Computed values

TlCu14In7Ga6O28 (P-3, no. 147), temperature: 300, carriers: electrons, doping: 19
functional: AMSET in r²SCAN
electron mobility at 300 K (AMSET): 94 cm²/Vs
S (AMSET, ne = 10¹⁹ cm⁻³, T = 300 K): -196 μV K⁻¹
n-type PF_max at 300 K calculated with AMSET: 5.1 μW/(cm K²)

LiGa2SbSe2 (P63mc), temperature: 300, carriers: electrons, doping: 19
functional: AMSET in r²SCAN with spin-orbit coupling
electron mobility at 300 K (AMSET): 237 cm²/Vs
S (AMSET, ne = 10¹⁹ cm⁻³, T = 300 K): -184 μV K⁻¹
n-type PF_max at 300 K calculated with AMSET: 11.0 μW/(cm K²)